First-principles data

RPBE//r²SCAN+rVV10 predicts that the reaction HfCp2Cl2 → C10H9Cl2Hf* + H* (by C-H scission; HfCp2Cl2 = dichlorobis(cyclopentadienyl)hafnium) on clean Mo(110) (surface cell area 1.12 nm²) (remark: not checked against measurements) has a reaction energy (from the separated reactants to the adsorbed products, with the surface annealed) of -1.48 eV. optB88-vdW//rev-vdW-DF2 predicts that the reaction Al(hfac)* → Al* + hfac* on Ru(0001) (hfac: hexafluoroacetylacetonate) (remark: this method puts whole depositions too far uphill) has a reaction energy (each species adsorbed separately) of 1.15 eV. RPBE//r²SCAN+rVV10 predicts that the reaction O-SiH(NMe2)2* + O → O-Si(NMe2)2* + OH (hydrogen abstraction by a radical; following O-H* + SiH(NMe2)3 → O-SiH(NMe2)2* + HNMe2; the grafted Si is bonded to one O of the surface) on α-cristobalite SiO2(101) with 4.9 single silanols per nm² (1.63 nm² cell) (remark: not checked against measurements; other bonds change too) has a reaction energy (from the separated reactants to the separated products) of -0.58 eV.